We ran r2SCAN on inverse spinel CuFe2O4 (space group Imma) and found that its ΔE = E(FM) − E(lowest order, noncollinear included) is 213 meV per magnetic atom.

We ran r2SCAN on Fe12ZnN4 (space group Im-3) and found that its ΔE = E(FM) − E(lowest order, noncollinear included) is 32 meV per magnetic atom.

We ran r2SCAN+U on CuMnF4 (space group Pc) and found that its ΔE = E(FM) − E(lowest order, noncollinear included) is 40 meV per magnetic atom.

We ran r2SCAN on Li3Fe3Te2O12 (space group No. 1) and found that its ΔE = E(FM) − E(lowest order, noncollinear included) is 122 meV per magnetic atom.

We ran r2SCAN on Mn6Au2Sn (space group No. 123) and found that its ΔE = E(FM) − E(lowest order, noncollinear included) is 265 meV per magnetic atom.

When Mn7O8 (space group Fm-3m) is calculated with r2SCAN+U, the ΔE = E(FM) − E(lowest order, noncollinear included) is 53 meV per magnetic atom.

We ran r2SCAN on NiMn2Cr2Se6 (space group R-3) and found that its ΔE = E(FM) − E(lowest order, noncollinear included) is 75 meV per magnetic atom.

When Hf2Re3Fe (space group No. 194) is calculated with r2SCAN, the ΔE = E(FM) − E(lowest order, noncollinear included) is 56 meV per magnetic atom.

We ran r2SCAN on Ni3MnFe2O8 (space group R-3m) and found that its ΔE = E(FM) − E(lowest order, noncollinear included) is 211 meV per magnetic atom.

When Rb2PdCr9S16 (space group P-1) is calculated with r2SCAN, the ΔE = E(FM) − E(lowest order, noncollinear included) is 20 meV per magnetic atom.